{"compound": "Ir(CH3NC(CH3)NCH2)(CO)2 adsorbed on IrAl(110) terminated by both Al and Ir atoms", "method": "r2SCAN+rVV10//rev-vdW-DF2", "remark": "the same calculation in rev-vdW-DF2 missed its lab check", "formation energy (against Ir(s), CH4(g), NH3(g), H2O(g) and H2(g)) [eV]": 7.39}
{"compound": "β-Si3N4(0001) surface with OH and NH densities of 6.0 and 6.0 nm⁻², respectively", "system": "reaction O-H* + Ru(tmm)(CO)3 → O-Ru(CO)3(tmm·H)* (Ru(tmm)(CO)3 = tricarbonyl(trimethylenemethane)ruthenium), 1.50 nm² cell", "method": "ωB97M-V//r2SCAN+rVV10", "remark": "not checked against measurements; the slab has a lower form", "reaction energy (from the separated reactants to the adsorbed products) [eV]": -0.66}
{"compound": "low-density amorphous InGaZnO4 (mass density 4.75 g/cm³) containing an F_i defect", "system": "at a site where it rests at charge -1 as a fluoride ion, with F bonded to Zn at 1.94 Å, Zn at 2.05 Å, Fermi level at the conduction band minimum, against ½F2", "method": "DFT-r2SCAN", "remark": "a learned potential made the glass; not checked against measurements; one site in one model", "formation energy (charge -1) [eV]": -3.05}
{"compound": "amorphous In-Ga-Zn oxide (In:Ga:Zn = 10:1:1)", "system": "O atom (neighbours In at 2.06 Å (which has 5 O), In at 2.08 Å (6 O), In at 2.13 Å (5 O)), defect-free, quenched sample 1, 1 eV broadening, energy scale calibrated to ZnO's measured peak", "method": "r2SCAN with half a core hole", "remark": "such values missed their lab check; a learned potential made the glass", "onset of the O K-edge absorption (where the cross-section reaches 0.25 Mb) [eV]": 531.34, "centroid of the O K-edge absorption (over 528 to 548 eV) [eV]": 538.72, "peak energy of the O K-edge absorption (1st of 3 peaks) [eV]": 533.4, "peak energy of the O K-edge absorption (2nd of 3 peaks) [eV]": 538.5, "peak energy of the O K-edge absorption (3rd of 3 peaks) [eV]": 543.7}
{"compound": "MgO", "system": "Zn at an interstitial site, charge +2, no free-carrier scattering, 1e20 defects/cm³, 300 K, relaxation-time approximation", "method": "PBEsol (partly with r2SCAN force constants) + T-matrix and Boltzmann transport", "remark": "the same calculation in r2SCAN missed its lab check on dopants that give free carriers; the defect's scattering is probably a little low", "phonon frequency (below which 50% of the heat is carried) [THz]": 6.3, "phonon mean free path (below which 50% of the heat is carried) [nm]": 20}
{"compound": "the reaction N(CH3)2* → CH3NCH2* + H* on Ni-terminated δ-Ni2Si(100) (axes b < a < c)", "method": "harmonic transition-state theory on optB88-vdW//rev-vdW-DF2", "remark": "the same calculation in rev-vdW-DF2 missed its lab check on barriers", "log10 of the forward rate constant in s⁻¹ (200 °C)": 6.1, "log10 of the forward rate constant in s⁻¹ (300 °C)": 7.5, "log10 of the forward rate constant in s⁻¹ (400 °C)": 8.4, "log10 of the backward rate constant in s⁻¹ (300 °C, per site at unit coverages)": 8.6}
{"compound": "Si(100)-(2×1), with one Br on each dimer atom", "system": "etch step (*Si)SiBr3 + *Si-Br → *Si-*Si + SiBr4(g), where the two that stay were already bonded before the step (SiBr4 leaving, with a neighbour's Br; once the site has reacted with 2 HBr), 1.18 nm² cell", "method": "RPBE//r2SCAN+rVV10", "remark": "r2SCAN+rVV10 missed its lab check on desorption; includes the strain of a crowded layer", "reaction energy (to the separated products) [eV]": -1.89, "desorption energy of the gaseous product [eV]": -0.44}
{"compound": "gas-phase reaction HfI4 + HOSiH2OSiH2OH → Hf(OSiH2OSiH2OH)I3 + HI", "system": "second reactant: a molecular model of a pair of neighbouring silanols; surface modeled: silica", "method": "ωB97X-D3(BJ)", "H-I distance (new bond in the second product) [Å]": 1.61, "H-I Mayer bond order (new bond in the second product)": 0.99}
{"compound": "cleavage of adsorbed cyclo[CH(SiCl2)CHCHCHCH] into adsorbed cyclopentadienyl and adsorbed SiCl2 on the Si-terminated TaSi2(10-12) surface", "method": "harmonic transition-state theory on RPBE//rev-vdW-DF2", "remark": "no saddle was found on the path", "log10 of the forward rate constant in s⁻¹ (200 °C)": 7.5, "log10 of the forward rate constant in s⁻¹ (300 °C)": 8.9, "log10 of the forward rate constant in s⁻¹ (400 °C)": 9.8, "log10 of the backward rate constant in s⁻¹ (300 °C, per site at unit coverages)": 6.6}
{"compound": "N on O's site with added H near the interface of amorphous HfO2 on amorphous InGa3Zn2O8", "system": "6.4 Å into the amorphous InGa3Zn2O8 from interface 1", "method": "HISS", "remark": "one site in one model; a metastable level in HSE06; the passivant doesn't stay bonded at the defect; its depth differs with its charge; the same calculation in HSE06 missed its lab check", "transition level above valence band of amorphous InGa3Zn2O8 (+1/0) [eV]": 1.37}
{"compound": "SiHCl2 adsorbed on Si-terminated C54-TiSi2(111) precovered with 8.8 Br per nm²", "system": "1.36 nm² cell", "method": "rev-vdW-DF2", "remark": "the surface itself rearranges; the layer rearranges into a higher form than its reference, and a lower one may exist; an adsorbed state may be short-lived; the layer has a lower arrangement that the search missed; the search may have missed a lower arrangement of the layer; may include a further rebuilding of the surface; the layer is metastable", "shortest bond from adsorbate Si to surface Si [Å]": 2.38, "longest Cl-Si bond length within the adsorbate [Å]": 2.06, "Si-H bond length within the adsorbate [Å]": 1.48}
{"compound": "splitting of the silicon model compound Si(SiH3)2(OH)-SiH3 at the Si-Si bond by HF in water", "system": "2 further explicit waters, etchant at 1 mol/L, an alternative to the lowest path found, associative path", "method": "DLPNO-CCSD(T)/CBS//B3LYP-D4 plus ωB97M-V/SMD solvation", "remark": "this method missed its lab check", "Gibbs energy barrier at 25 °C (largest rise from the reactants or any minimum reached first) [kJ/mol]": 128.7}